Computed values

* Si(100)-(2×1):Br with one Br per dimer Si atom, one impact of a neutral 25 eV Ar atom, incident along the normal, aimed at a point 0.1 Å from the highest Si atom, on a line that passes 0.77 Å from Br 2.1 Å above the top and 0.10 Å from Si at the top, slab at 0 K: RPBE on r²SCAN geometries (remark: not checked against measurements; one trajectory, not a mean) lasting energy change (of the relaxed slab and whatever left it, at rest, over the untouched slab and the free projectile) 3.90 eV